## ilmenite-type LiNbO3 (R-3)
LAK results
energy relative to the P4mm structure: -42.19 meV/atom